Compound & Case & Theory & Remark & Nuclear quadrupole coupling constant C_Q of ¹⁷O [MHz] \\
\hline
InGaZnO4 (amorphous, low density, 5.24 g/cm³) & O atom (bonded to 1 In, 1 Ga and 2 Zn at 1.83 to 2.17 Å), non-defective cell, melt-quench realization 2 & HSE06 on r2SCAN geometries & such values missed their lab check; a learned potential made the glass; the sign means little, as η is near 1 & 3.31 \\